Calculated properties

Calculations on In₂ZrSe₃ (P2₁/m, monoclinic) with G₀W₀@r2SCAN yield a calculated band gap by G0W0 of 0.58 eV.

Calculations on Ba11In6O3 (I4/mcm) with DFT-r2SCAN yield a volume of 33.6 Å³/atom.

Calculations on 4H-Ag (P63/mmc) with DFT-r2SCAN yield a density of 10.35 g/cm³, an energy above competing phases of 3 meV/atom, a cohesive energy of 2.87 eV/atom and a states at Fermi level of 0.26 per eV per atom. Experiment gives Ag (Fm-3m) a cohesive energy of 284.9 kJ/mol, or 2.953 eV per atom (enthalpy of atomisation). Experiment gives Ag (cubic close-packed, Fm-3m) a density of 10.5 g/cm³.

Calculations on the (150) surface of PrNiSi2 (Cmcm) (no spin) with DFT-PBEsol yield a work function of 3.95 eV.

With r2SCAN+rVV10, we obtain for TlTaSe3 (Pnma) a net moment of 0.00 μB/atom.

Calculations on PdPtTe3 (R-3m) with r2SCAN+rVV10 yield a shear modulus of 32 GPa and a Young's modulus of 82 GPa.

With r2SCAN+rVV10, we obtain for Ba₅YO₆ (C2/m, monoclinic) an elongation of the equilibrium shape of 1.03, a flatness of the equilibrium shape of 1.09, a share of the equilibrium shape on its main form of face of 58 %, a mean surface energy of the equilibrium shape of 0.56 J/m², a formation energy of a 5 nm particle of -2.839 eV per atom and a sphericity of the equilibrium shape of 0.86.

Calculations on the (110) surface of TiTaCu (P4/nmm, tetragonal) with DFT-r2SCAN yield a surface energy of 2.17 J/m2.

With PBE0, we obtain for Cu₄Al₇SbO₁₆ (P2/m, monoclinic) an energy of formation of -2.24 eV/atom.

With DFT-HSE06, we obtain for SnMo₂O₈ (P2/c, monoclinic) an energy of formation of -1.76 eV/atom.

With DFT-r2SCAN, we obtain for the (010) surface of Mo2BC (Cmcm) an adsorption energy of H by r2SCAN of -0.42 eV, an adsorption energy of OH by r2SCAN of -0.479 eV and an adsorption energy of H less that of OH by r2SCAN of 0.06 eV.

Calculations on Ce5CO4 (I4/m) with DFT-r2SCAN (remark: the magnetic order is undecided) yield a largest atomic moment of 0.75 μB, a magnetisation of 0.00 T and a size of the spin polarisation at Fermi level of 0.00 %.

Calculations on CsCdBi (P4/nmm, tetragonal) with r2SCAN+rVV10 yield a calculated band gap of 0.00 eV.

Calculations on Sr₂CaAlO₄F (Ima2, orthorhombic) with DFT-r2SCAN yield a volume of 13.4 Å³/atom.

Calculations on CaPd₂Au₄ (I4/mmm, tetragonal) with DFT-r2SCAN yield a density of 13.32 g/cm³, an energy above competing phases of -13 meV/atom, a cohesive energy of 3.86 eV/atom and a states at Fermi level of 0.33 per eV per atom.

With the study of doping limits (r2SCAN, against HSE06's band edges), we obtain for In₂SnTe (P-4m2, tetragonal) a p-type doping limit above the valence-band top of 0.06 eV and a n-type doping limit below the conduction-band bottom of -0.45 eV.

With DFT-r2SCAN, we obtain for the (001) surface of Y₃Zr₂N₄ (C2/m, monoclinic) a surface energy of 1.91 J/m2.

Calculations on La₃GaO₆ (Cmc2₁, orthorhombic) (ion: O, by: vacancy, directions: 3) with r2SCAN (on a learned potential's structures, which DFT didn't relax again where its forces were small, with any size correction from that potential's own relaxations) yield a migration barrier for O by vacancies in all three directions of 1.30 eV.

With DFT-r2SCAN, we obtain for the (20-21) surface of hexagonal diamond Si a surface energy of 1.43 J/m2. In the lab, Si (Fd-3m) shows a surface energy of 1.24 J/m² (single crystal, solid-vapour).

Calculations on interstitial C in pseudowollastonite-type SrGeO3 (C2/c) with r2SCAN, against HSE06's band edges yield a defect's donor level, below the conduction-band bottom of 2.89 eV, a defect's acceptor level, above the valence-band top of 4.43 eV and a defect's deepest level, from the nearer band edge of 2.40 eV.

Calculations on Fe₄Co (I4/m, tetragonal) (elements: metals) with DFT-r2SCAN yield an energy of the cheapest swap of two unlike atoms of 0.12 eV.

Calculations on InAsS₃ (Cmc2₁, orthorhombic) with rev-vdW-DF2 yield a net moment of 0.00 μB/atom.

With DFT-PBEsol, we obtain for Ni7Si (Fm-3m) a net moment of 0.30 μB/atom.

With DFT-r2SCAN, we obtain for Cu₃Au₂ (I4/mmm, tetragonal) a net moment of 0.00 μB/atom.